First-principles data

Calculations on a regular Si-O bond near the interface of HfO2/SiO2 on Si0.75Ge0.25(001) strained to Si (0.5 Å into the amorphous SiO2 from interface 1, the upper (001) face of Si0.75Ge0.25 against SiO2, total charge 0, reaction: Si-O + NH3 → Si-NH2 + H-O) with RPBE (remark: one path at one site in one model; not checked against measurements) yield a forward activation energy of 3.35 eV.
Calculations on S on Si's site in 4H-SiC (space group P63mc) (4H polytype, charge -2, on the Si site with 4 C at 1.88 to 1.89 Å, atom: C with 3 Si at 1.78 Å, 2.7 Å from the defect) with PBEsol ΔSCF on r2SCAN geometries (remark: such values missed their lab check) yield a C 1s XPS chemical shift vs. the equivalent site in the defect-free crystal of -2.40 eV and a C 1s XPS chemical shift vs. the mean of all carbon sites in the defect-free crystal of -2.42 eV.
With HSE06 on r2SCAN+rVV10 geometries, we obtain for Gd-doped antipolar orthorhombic Pbca ZrO2 with 6.25% Gd on the cation sites and 1.56% charge-compensating O vacancies on the O sites (stress-free, Zr30Gd2O63 SQS supercell, one configuration) (remark: not checked against measurements; 4f levels left out) an energy of the highest filled state with respect to the polar Pca2_1 phase's, with the anions as the alignment reference of -0.11 eV and a lowest unoccupied level relative to that of the polar Pca21 phase, aligned at the anions of -0.23 eV.
With DD-RSH-CAM, we obtain for interstitial nickel in alpha-Al2O3 (remark: a lower state may be missing; a charge may not be stable; the carriers may be the host's own; this method missed its lab check) a maximum stable charge state of 4 e.
Calculations on nitrogen incorporated in place of oxygen in an amorphous oxide of In, Ga and Zn in the atomic ratio 2:1:1 (O site originally coordinated by two Ga (1.86, 1.88 Å), Zn (2.10 Å) and In (2.14 Å), E_F at the CBM, referenced to ½N2 and ½O2) with DFT-HSE06 (remark: a learned potential made the glass; not checked against measurements, and a related check on crystals missed; one site in one model) yield a formation energy of the defect in the +1 charge state of 5.51 eV and a formation energy of the defect in the -1 charge state of 3.60 eV.
Calculations on a cobalt dopant on a gallium site in wurtzite GaN (space group P6_3mc) (defect charge -1, spin moment 3 μ_B, concentration 1·10²⁰ cm⁻³, neglecting scattering by free electrons and holes) with PBEsol (partly with r2SCAN force constants) + T-matrix and Boltzmann transport (remark: the same calculation in r2SCAN missed its lab check on dopants that give free carriers; leaves out scattering by the defect's spin or reorientation) yield an average inverse relaxation time for phonon-defect scattering at 1 THz (mass term only) of 0.0012 ns⁻¹, an average inverse relaxation time for phonon-defect scattering at 1.5 THz (mass term only) of 0.0061 ns⁻¹, an average inverse relaxation time for phonon-defect scattering at 2 THz (mass term only) of 0.020 ns⁻¹, an average inverse relaxation time for phonon-defect scattering at 3 THz (mass term only) of 0.12 ns⁻¹, an average inverse relaxation time for phonon-defect scattering at 4 THz (mass term only) of 0.68 ns⁻¹ and an average inverse relaxation time for phonon-defect scattering at 6 THz (mass term only) of 3.7 ns⁻¹.
Calculations on the gas-phase reaction SiCl3(CH2CH2CH3) + Si(OOH)(OSiH3)3 → Si(OSiH3)3(OOSiCl2(CH2CH2CH3)) + HCl (second reactant: a molecular model of a hydroperoxide; surface modeled: silica) with PBE0-D3(BJ)//ωB97X-D3(BJ) (remark: not checked against measurements) yield an enthalpic barrier at 298 K from infinitely separated reactants along the singlet reaction path of 75.8 kJ mol⁻¹.
Calculations on CH3CCHCCH3 adsorbed on Al/Sc-terminated Al3Sc(111) with rev-vdW-DF2 yield a d_min(C–Sc), adsorbate C to surface Sc of 2.34 angstrom, a d_min(H–Sc), adsorbate H to surface Sc of 2.17 angstrom, a d_min(C–Al), adsorbate C to surface Al of 2.17 angstrom and a max. C-C bond length (adsorbate) of 1.53 angstrom.
With r2SCAN+rVV10//rev-vdW-DF2, we obtain for the reaction CH3NC(CH3)NCH2* → CH3NC(CH3)NCH* + H* on Al/Ni-terminated NiAl(110) (remark: the same calculation in rev-vdW-DF2 missed its lab check) a barrier height from the adsorbed reactant to the transition state of 0.68 eV and a transition-state energy relative to the gas-phase reactant of -2.03 eV.
Calculations on wurtzite-structure ZnO with 16.7% of its cation sites occupied by Ca (stress-free, Zn40Ca8O48 SQS supercell, one configuration) with DFT-HSE06 (remark: not checked against measurements) yield a c-axis longitudinal speed of sound under open-circuit conditions of 6.08 km s⁻¹.
Calculations on the reaction MoO2Cl2 → MoO2Cl* + Cl* at a full inhibitor layer of methanesulfonic acid (bound by MeSO3H → CH3SO3* + ½ H2; 5.9 per nm²) on bare Mo(110) (1.54 nm² cell, gas at 10 Pa) with transition-state theory on r2SCAN+rVV10 (remark: not checked against measurements; from a constrained structure, not a true saddle; the inhibitors move aside, over an unknown barrier; the top may be a constrained point on the way into the layer; with estimated vibrations) yield a log10 of the prefactor of the reaction from the adsorbed state in s⁻¹ at 400 °C of 13.9 and a log10 of the surface reaction rate constant relative to the adsorbed state, k in s⁻¹, T = 400 °C of 4.4.
Calculations on a surface Ru atom (bonded to 9 Ru, and to O of the adsorbate; 1.2 Å below the adsorbate-free surface's top heavy atom) beside intact adsorbed acetic acid on O-precovered Ru(0001) (0.25 ML, hcp sites, 2×2) (coverage 0.99 × 10¹⁴ cm⁻²) with r2SCAN ΔSCF on r2SCAN+rVV10 geometries yield a BE(Ru 3d5/2) relative to the Fermi edge with single-line experimental calibration of 279.74 eV, a Ru 3d5/2 binding energy shift relative to the substrate peak of -0.25 eV, an initial-state Ru 3d5/2 chemical shift referenced to the substrate signal of -0.21 eV and a final-state component of the Ru 3d5/2 CLS (referenced to the substrate line) of -0.04 eV.
With transition-state theory on ωB97M-V//r2SCAN+rVV10, we obtain for the reaction O-SiHMe2* + H2O → O-SiMe2(OH)* + H2 (co-reactant's ligand exchange; following O-H* + SiH2Me2 → O-SiHMe2* + H2; the grafted Si is bonded to one O of the surface) on amorphous SiO2 surface bearing 4.1 OH groups per nm² (cell cross-section 1.45 nm² parallel to the surface) (remark: r2SCAN+rVV10 missed its lab check on barriers; one patch of a glass that a learned potential made) a log10 of the surface reaction rate constant in s⁻¹, starting from the adsorbed state, at 300 °C of -1.6 and a log10 of the surface reaction rate constant in s⁻¹, starting from the adsorbed state, at 400 °C of 0.1.
Calculations on an isolated slab with 8 metal-atom layers built from bulk non-polar Pbcn HfO2 in the (011) orientation (indices in the a, b, c = 4.9, 5.7, 5.2 Å setting, adsorbate-free) with r2SCAN+rVV10 (remark: not checked against measurements) yield a mean Bader charge of the cations in cation layer 1, counted inward from the surface and averaged over the two faces of 2.56 e, a mean Bader charge of the cations in cation layer 2, counted inward from the surface and averaged over the two faces of 2.63 e, a mean Bader charge of the cations in cation layer 3, counted inward from the surface and averaged over the two faces of 2.66 e and a mean Bader charge of the cations in cation layer 4, counted inward from the surface and averaged over the two faces of 2.66 e.
With LAK on r2SCAN geometries, we obtain for an O atom (bonded to 3 In and 1 Zn; 2.98 Å from the defect) at interstitial H (charge +1; as a hydroxyl; nearest metals Zn at 2.4 Å, Zn at 2.5 Å, Ga at 2.6 Å, In at 2.8 Å and Zn at 2.8 Å) in amorphous InGaZnO4 quenched at 270 K/ps (remark: such values missed their lab check; a learned potential made the glass; includes a lasting rearrangement of the glass) a ¹⁷O quadrupolar coupling constant C_Q of 2.91 MHz.
Calculations on a C atom (in C4CoO4; bonded to O and Co, and to Co of the surface) of reacted Co2(CO)8 (split into 2 × C4CoO4 (on Co and Si)) on bare CoSi2(111), ending in a Si-Co-Si trilayer (coverage 0.91 per nm²) with r2SCAN ΔSCF on r2SCAN+rVV10 geometries (remark: not checked against measurements; other products may be lower) yield a C 1s core-electron binding energy shift (ΔCEBE) from the C with bonded neighbours O and Co in Co2(CO)8 vapour, once the pre-adsorption work function is added to the surface value of -2.46 eV, an initial-state part of the C 1s shift (relative to C bonded to O and Co in gaseous Co2(CO)8, after adding the adsorbate-free surface's work function) of -0.02 eV and a final-state (screening) part of the C 1s shift (relative to C bonded to O and Co in gaseous Co2(CO)8, after adding the adsorbate-free surface's work function) of -2.44 eV.
With binary-encounter-Bethe (BEB) theory on Hartree-Fock orbitals with an ωB97M-V threshold, we obtain for gaseous GeCl4(py) (name: tetrachloro(pyridine)germanium) (remark: not checked against measurements) an electron-impact TICS at 100 eV of 25.3 Å², an electron-impact TICS at 200 eV of 19.9 Å², an electron-impact TICS at 500 eV of 11.6 Å² and an electron-impact TICS at 1000 eV of 6.99 Å².
Calculations on an In atom (bonded to 6 O; 3.22 Å from the defect) at interstitial H (charge -1; as a hydroxyl; nearest metals In at 2.6 Å, Ga at 2.6 Å, Ga at 2.8 Å, In at 2.8 Å and In at 3.1 Å) in a-In–Ga–Zn–O with cation ratio In:Ga:Zn = 10:1:1 with DFT-r2SCAN (remark: not checked against measurements; a learned potential made the glass; it may ionize in a larger cell; metals trap two of the electrons, and in HSE06 such forms are almost never as stable as charge +1; includes a lasting rearrangement of the glass; without the cell's charged background, about 0.2 eV higher per unit of positive charge; with the core hole its sign may differ) yield an initial-state contribution to the In 1s binding energy shift from the average over In atoms in the defect-free film of 0.08 eV and a defect-induced initial-state shift in the In 1s binding energy of the same atom of 0.13 eV.
Calculations on the reaction [C4H7O]* + HfCp(NMe2)3 → NMe2* + [C4H7O]Hf(C5H5)(NMe2)2* (HfCp(NMe2)3 = (cyclopentadienyl)tris(dimethylamido)hafnium) at a full inhibitor layer of butanal (bound by butanal → C4H7O* + ½ H2; 4.0 per nm²) on bare tungsten(110) (A = 1.48 nm², P = 10 Pa) with transition-state theory on r2SCAN+rVV10 (remark: not checked against measurements; from a constrained structure, not a true saddle; the final products' energy is unknown; with estimated vibrations) yield a log10 of the net turnover frequency in s⁻¹ at 150 °C, neglecting competing reactions of -50.8, a log10 of the net turnover frequency in s⁻¹ at 250 °C, neglecting competing reactions of -42.4 and a log10 of the net turnover frequency in s⁻¹ at 350 °C, neglecting competing reactions of -36.7.
With r2SCAN on r2SCAN+rVV10 geometries, we obtain for wurtzite ZnO with an oxygen vacancy at a 180° domain wall on the (21-30) plane (IDB* inversion domain boundary, kinks every 2½ unit cells, wall step by motion of these kinks, defect charge +2, 1 defect per 89 Å² of wall) (remark: not checked against measurements; uncorrected for its images' field, which can attract the wall) an activation energy of the single wall step that crosses the defect, taken in the easier direction of 0.177 eV, an energy barrier for the domain wall to step through the defect in the harder direction of 0.180 eV, a largest overall uphill energy for the domain wall to get past the defect, easier of the two directions of 0.730 eV and an overall energy barrier for the domain wall to pass the defect, harder direction of 0.805 eV.
With DFT-r2SCAN, we obtain for TiN (space group Fm-3m) (under uniaxial tension along [110], all other stress components relaxed) a Ti-N bond length (most elongated bond of this type) under a tensile strain of 12.5% of 2.223 angstrom.
Calculations on rock-salt MgO with 8 Sr for Mg in 16 formula units (one quasi-random cell, stress-free, space group P1, pseudocubic axes a ≤ b ≤ c) with r2SCAN+rVV10 (remark: not checked against measurements) yield a lattice constant a of 4.638 angstrom, a lattice parameter b of 4.848 angstrom, a lattice constant c of 5.012 angstrom, a V/f.u. of 28.15 Å^3 and a maximum deviation of the cell angles from 90° of 1.7 deg.
Calculations on a germanium dopant on a molybdenum site in 2H-MoSe2 with DD-RSH-CAM yield a zero-phonon line energy E_ZPL for capture of a hole by the defect with charge -2 of 0.95 eV, a lattice relaxation energy for hole capture by the -2 charge state of 0.06 eV, a free-to-bound emission peak (radiative hole capture, initial q = -2) of 0.89 eV and an emission linewidth at 300 K for hole capture by the -2 charge state of 0.13 eV.
With r2SCAN+rVV10, we obtain for a bilayer of H-WSTe (S-W-Te from the bottom) on MoSe2 sliding from AbA BcB to AbA CaC stacking (stacking sequence read from the bottom up, capital letters denote anions, lattice-matched by strain) (remark: not checked against measurements) an interlayer binding energy (in AbA BcB stacking) of 21.97 meV/Å², a sliding barrier (out of AbA BcB stacking) of 18.77 meV per unit cell, a sliding barrier per area (out of AbA BcB stacking) of 1.959 meV/Å², a sliding energy barrier from AbA CaC stacking of 13.70 meV per unit cell and a peak interlayer shear stress (out of AbA BcB stacking) of 497 MPa.
Calculations on substitutional Pd at the Si site 2.5 Å below the Ni/Si-terminated NiSi(111) surface (shortest axis b, longest axis c) with rev-vdW-DF2 (remark: this method missed its lab check on pure metals) yield a substitution energy of Pd for Si relative to bulk Pd and bulk Si of 1.15 eV and a segregation energy ΔE_seg referenced to a like site 4.9 Å beneath the surface (negative values favour this site) of -0.18 eV.
With ωB97M-V//ωB97X-D3(BJ), we obtain for gaseous GaMe2(AsH3) (name: (arsine)dimethylgallium) (remark: not checked against measurements) a vertical ionization potential of 6.17 eV, an adiabatic ionisation potential (AIP) of 5.23 eV, a vertical electron affinity (VEA) of 0.35 eV, an adiabatic electron affinity EA_ad of 0.94 eV and an E(neutral) − E(anion) at the anion's equilibrium geometry of 1.23 eV.
With DFT-r2SCAN, we obtain for the bcc Mo(110) / Ir2Si-terminated MnP-type IrSi(101) junction (layers bottom-up, 15:4 surface cells, max. strain 2.7%, close-packed directions parallel) (remark: this method missed its lab check; an idealized interface; a lower structure may exist) a W_adh, IrSi on Mo of 4.08 J/m2.
With optB88-vdW//r2SCAN+rVV10, we obtain for the reaction C4H10O3P* + H2 → BuPO3H2 + H* at a full inhibitor layer of butylphosphonic acid (bound by BuPO3H2 + OH* → PC4H10O3* + H2O; 4.5 per nm²) on hydroxylated (-111) surface of monoclinic ZrO2, with 4.5 bridging OH groups per nm² (cell footprint 1.33 nm²) (remark: r2SCAN+rVV10 missed its lab check on layers' densities and losses; other bonds change too; the reference surface relaxed to a lower form) a reaction energy from the separated reactants to the adsorbed products of 2.65 eV, a ΔE, separated reactants → separated products of 3.48 eV and an E_des of the gaseous product of 0.83 eV.
With B2GP-PLYP-D3(BJ)//ωB97X-D3(BJ), we obtain for the gas-phase dissociation Ni(MeCp)H → NiH + MeCp (remark: not checked against measurements; spin-contaminated) a 0 K bond dissociation energy of 3.07 eV.
With r2SCAN with spin–orbit coupling + Boltzmann transport, we obtain for Au2InGa2 (space group P6_3/mmc) (remark: the same calculation in r2SCAN missed its lab check) an electron-phonon resistivity at 673 K along [100] of 23.4 μΩ-cm, an electrical resistivity due to phonon scattering at 673 K, current along c of 59.2 μΩ-cm and a ρ_ph,avg at 673 K (average over directions) of 29.3 μΩ-cm.
Calculations on an O atom (neighbours Zn at 1.90 Å (which has 4 O), Zn at 1.93 Å (4 O), In at 2.04 Å (4 O); 2.77 Å from the defect) at an O vacancy holding two H (charge 0; as two H on metals; the missing O was bonded to 3 In; nearest metals In at 2.0 Å, In at 2.3 Å, In at 2.8 Å, Zn at 3.5 Å and Zn at 3.6 Å) in a-In-Zn-O (cation ratio In:Zn = 1:5) with HSE06 ΔSCF on r2SCAN geometries (remark: not checked against measurements; a learned potential made the glass) yield an O 1s XPS binding energy shift vs. the mean over O atoms in the defect-free film of -0.27 eV.
Calculations on the gas-phase dissociative electron attachment e⁻ + Sc(vinyl)Cl2 → ScCl2 + C2H3⁻ with CCSD(T)//ωB97X-D3(BJ) (remark: not checked against measurements) yield a thermochemical threshold E_th(0 K) of 3.22 eV.